Computed values

B3-type Zn0.67Mg0.33O:Sn with cation-site occupancies of 4.17% Sn and 4.17% compensating vacancies, zero external stress, random alloy modelled by one Zn28Mg16Sn2O48 SQS by LDA (remark: not checked against measurements) -> E − E_wz 61.3 meV per formula unit
ZB GaN containing 4.17% lithium and 4.17% phosphorus (cation basis), zero external stress, random alloy modelled by one Ga44Li2P2N48 SQS by HSE06 on r2SCAN+rVV10 geometries (remark: not checked against measurements) -> E − E_wz 43.9 meV per formula unit
ZB ZnO containing 16.7% lithium and 16.7% scandium (cation basis), zero external stress, random alloy modelled by one Zn32Li8Sc8O48 SQS by LDA (remark: not checked against measurements) -> E − E_wz 18.3 meV per formula unit
layered hexagonal phase of GaN containing lithium at 4.17% and niobium at 4.17% of the cation sites, constrained to stay flat, zero external stress, random alloy modelled by one Ga44Li2Nb2N48 SQS by r2SCAN (remark: not checked against measurements) -> E − E_wz 388.9 meV per formula unit
layered hexagonal phase of GaN containing lithium at 8.33% and zirconium at 16.7% of the cation sites, constrained to stay flat, zero external stress, random alloy modelled by one Ga36Zr8Li4N48 SQS by LDA (remark: not checked against measurements) -> E − E_wz 246.8 meV per formula unit
zinc blende GaN with Mg on 16.7% of the cation sites and Ta on 8.33% of the cation sites, stress-free, one quasi-random Ga36Mg8Ta4N48 cell by HSE06 on r2SCAN+rVV10 geometries (remark: not checked against measurements) -> E − E_wz 87.0 meV per formula unit
rock salt-type GaN:Sr,Ge (4.17% Sr, 4.17% Ge, relative to all cations), zero external stress, random alloy modelled by one Ga44Sr2Ge2N48 SQS by HSE06 on r2SCAN+rVV10 geometries (remark: the same calculation in r2SCAN+rVV10 missed its lab check) -> E − E_wz 904.3 meV per formula unit
ZB GaN containing 8.33% calcium and 8.33% tin (cation basis), zero external stress, random alloy modelled by one Ga40Ca4Sn4N48 SQS by LDA (remark: not checked against measurements) -> E − E_wz 12.5 meV per formula unit